DFT results

compound	space group	case	functional	result	observed
RhNi3Pd2	P4/mmm	-	MACE-MPA-0 (machine-learned potential)	elastic constant C44 117.5 GPa; Poisson's ratio (Hill average) 0.313; longitudinal speed of sound in a polycrystal 5.312 km/s; transverse speed of sound in a polycrystal 2.773 km/s; elastic Debye temperature 392.1 K	-
BiGaSO6	P312	-	PET-OMAD-S+D3(BJ) (machine-learned potential)	elastic constant C44 81.60 GPa; Poisson's ratio (Hill average) 0.309; longitudinal speed of sound in a polycrystal 6.234 km/s; transverse speed of sound in a polycrystal 3.278 km/s; elastic Debye temperature 489.6 K	-
In3Ga4PAs6	R3m	-	PET-OMat-S (machine-learned potential)	elastic constant C44 27.45 GPa; Poisson's ratio (Hill average) 0.264; Vickers hardness (empirical estimate) 4.583 GPa; longitudinal speed of sound in a polycrystal 4.324 km/s; transverse speed of sound in a polycrystal 2.450 km/s; elastic Debye temperature 274.2 K	-
Lu2GeSe	R-3m	on the lattice of Lu2SiSe	PET-OMat-S (machine-learned potential)	elastic constant C44 60.20 GPa; Poisson's ratio (Hill average) 0.246; longitudinal speed of sound in a polycrystal 3.794 km/s; transverse speed of sound in a polycrystal 2.203 km/s; elastic Debye temperature 254.8 K	-
CrZrNbN3	I4mm	-	SevenNet-0 (machine-learned potential)	elastic constant C44 53.38 GPa; Poisson's ratio (Hill average) 0.341; longitudinal speed of sound in a polycrystal 7.457 km/s; transverse speed of sound in a polycrystal 3.659 km/s; elastic Debye temperature 554.6 K	-
BaCu3Si	P4/nmm	-	SevenNet-0 (machine-learned potential)	elastic constant C44 20.67 GPa; Poisson's ratio (Hill average) 0.340; longitudinal speed of sound in a polycrystal 3.607 km/s; transverse speed of sound in a polycrystal 1.778 km/s; elastic Debye temperature 221.3 K	-
CoPd3	P4/nmm	cell parameters taken from CoNi3	PET-OMat-S (machine-learned potential)	elastic constant C44 264.1 GPa; Poisson's ratio (Hill average) 0.371; longitudinal speed of sound in a polycrystal 7.833 km/s; transverse speed of sound in a polycrystal 3.547 km/s; elastic Debye temperature 538.9 K	-
lead monotelluride	P63/mmc	initial structure: NiAs type	GFN1-xTB (tight binding)	elastic constant C44 109.3 GPa; Poisson's ratio (Hill average) 0.315; longitudinal speed of sound in a polycrystal 3.998 km/s; transverse speed of sound in a polycrystal 2.079 km/s; elastic Debye temperature 222.6 K	PbTe (Fm-3m): Poisson's ratio = 0.26, Debye temperature = 130 K (calorimetric, average over 20-260 K); PbTe (NaCl type, Fm-3m): longitudinal speed of sound = 2900 m/s, transverse speed of sound = 1600 m/s
LaCoH6	R-3m	-	DFT-PBEsol	elastic constant C44 45.26 GPa; highest zone-centre vibration of the computed cell 1928 cm⁻¹; Poisson's ratio (Hill average) 0.229; longitudinal speed of sound in a polycrystal 5.241 km/s; transverse speed of sound in a polycrystal 3.106 km/s; elastic Debye temperature 511.5 K	-
Zr3Mn2Pd	P4/mmm	-	MACE-MPA-0 (machine-learned potential)	elastic constant C44 40.05 GPa; Poisson's ratio (Hill average) 0.339; longitudinal speed of sound in a polycrystal 4.717 km/s; transverse speed of sound in a polycrystal 2.330 km/s; elastic Debye temperature 301.6 K	-
Sr2CuGe	R3m	-	MACE-MPA-0 (machine-learned potential)	elastic constant C44 6.31 GPa; Poisson's ratio (Hill average) 0.268; longitudinal speed of sound in a polycrystal 3.233 km/s; transverse speed of sound in a polycrystal 1.820 km/s; elastic Debye temperature 187.7 K	-
Hf4CrN5	R-3m	-	PET-OMat-S (machine-learned potential)	elastic constant C44 166.1 GPa; Poisson's ratio (Hill average) 0.264; longitudinal speed of sound in a polycrystal 5.872 km/s; transverse speed of sound in a polycrystal 3.328 km/s; elastic Debye temperature 494.9 K	-
Be2CuScTe4	I-42m	cell parameters taken from Be2CuGaTe4	SevenNet-l3i5 (machine-learned potential)	elastic constant C44 22.11 GPa; Poisson's ratio (Hill average) 0.378; longitudinal speed of sound in a polycrystal 3.919 km/s; transverse speed of sound in a polycrystal 1.738 km/s; elastic Debye temperature 197.9 K	-
MgPtSn	F-43m	-	DFT-PBEsol	elastic constant C44 35.40 GPa; Poisson's ratio (Hill average) 0.347; longitudinal speed of sound in a polycrystal 4.021 km/s; transverse speed of sound in a polycrystal 1.946 km/s; elastic Debye temperature 237.3 K	-
LuYIn6	P4/mmm	-	PET-OMAD-S (machine-learned potential)	elastic constant C44 29.39 GPa; Poisson's ratio (Hill average) 0.320; longitudinal speed of sound in a polycrystal 3.355 km/s; transverse speed of sound in a polycrystal 1.726 km/s; elastic Debye temperature 200.9 K	-
Ca3As2	P63/mmc	-	PET-OMat-S+D3(BJ) (machine-learned potential)	elastic constant C44 17.52 GPa; Poisson's ratio (Hill average) 0.311; longitudinal speed of sound in a polycrystal 4.601 km/s; transverse speed of sound in a polycrystal 2.410 km/s; elastic Debye temperature 252.8 K	-
Sr2Zn3Al5	P-4m2	-	PET-OMAD-S (machine-learned potential)	elastic constant C44 39.91 GPa; Poisson's ratio (Hill average) 0.249; longitudinal speed of sound in a polycrystal 4.862 km/s; transverse speed of sound in a polycrystal 2.812 km/s; elastic Debye temperature 339.4 K	-
iridium	-	-	DFT-PBEsol	elastic constant C44 283.7 GPa; Poisson's ratio (Hill average) 0.241; longitudinal speed of sound in a polycrystal 5.617 km/s; transverse speed of sound in a polycrystal 3.281 km/s; elastic Debye temperature 448.5 K	C44 = 256 GPa (single crystal, 300 K), Poisson's ratio = 0.25 (polycrystal, 298 K), longitudinal speed of sound = 5380 m/s (fcc, 293 K), transverse speed of sound = 3.145 km/s (298 K, quasi-isotropic), Debye temperature = 420 K (low-temperature value)
BaTeWO6	P3	-	PET-OMat-S (machine-learned potential)	elastic constant C44 26.43 GPa; Poisson's ratio (Hill average) 0.291; longitudinal speed of sound in a polycrystal 3.777 km/s; transverse speed of sound in a polycrystal 2.049 km/s; elastic Debye temperature 263.8 K	-
BAl4N2P3	I-4m2	-	MACE-MPA-0 (machine-learned potential)	elastic constant C44 76.73 GPa; Poisson's ratio (Hill average) 0.298; Vickers hardness (empirical estimate) 8.378 GPa; longitudinal speed of sound in a polycrystal 8.298 km/s; transverse speed of sound in a polycrystal 4.452 km/s; elastic Debye temperature 611.0 K	-
LaNiNb2O7Br	P4/mmm	-	PET-OMat-S (machine-learned potential)	elastic constant C44 39.84 GPa; Poisson's ratio (Hill average) 0.319; longitudinal speed of sound in a polycrystal 6.420 km/s; transverse speed of sound in a polycrystal 3.307 km/s; elastic Debye temperature 442.7 K	-
Sc3In3TiSe8	R-3m	-	DFT-PBEsol	elastic constant C44 30.32 GPa; Poisson's ratio (Hill average) 0.217; longitudinal speed of sound in a polycrystal 3.912 km/s; transverse speed of sound in a polycrystal 2.352 km/s; elastic Debye temperature 266.9 K	-
TaNbNi	P4/nmm	-	SevenNet-l3i5 (machine-learned potential)	elastic constant C44 43.65 GPa; Poisson's ratio (Hill average) 0.409; longitudinal speed of sound in a polycrystal 4.918 km/s; transverse speed of sound in a polycrystal 1.933 km/s; elastic Debye temperature 259.6 K	-
Rb2CdTiO4	I-4	-	MACE-MPA-0 (machine-learned potential)	elastic constant C44 18.71 GPa; Poisson's ratio (Hill average) 0.360; longitudinal speed of sound in a polycrystal 3.773 km/s; transverse speed of sound in a polycrystal 1.767 km/s; elastic Debye temperature 219.6 K	-